{"compound": "tetragonal LuAuCs2I6", "space_group": "P4/mmm", "method": "PET-OMat-S (machine-learned potential)", "formation energy from the elements [eV per atom]": -1.3}
{"compound": "GaScO3", "space_group": "R3m", "system": "on the lattice of GaAlO3", "method": "DFT (r2SCAN)", "electron effective mass [m_0]": 0.67}
{"compound": "As2Se3", "system": "2D sheet, uniaxial strain of -1.2% in the sheet plane, transverse to the shortest primitive vector", "method": "PBE0@PBE", "E_vac − E_CBM [eV]": 4.1}
{"compound": "trigonal GaIn3Te2Se2", "space_group": "P3m1", "system": "biaxial ε∥ = +0.5%, (0001) plane", "method": "PBE+D3(BJ)", "εzz (z normal to the (0001) plane) [%]": -0.294}